Simulation summary

crystal	symmetry	case	method	result
Ca9Pt6H	R-3, #148	-	r²SCAN	magnetic moment per atom 0.0 Bohr magnetons per atom
NaCa7Cu6O12Cl4	Amm2	-	r2SCAN+rVV10	formation energy -2.1 eV/atom
LiMgAlP2	Pna2_1, #33	-	r²SCAN	K0 60 GPa
Y2C2Te	Pnma	(112) surface	r2SCAN+rVV10	surface energy γ 1.2 J/m^2